r2SCAN predicts that KYbP2O7·2H2O (space group P21/c) has a formation energy from the elements of -2.18 eV per atom.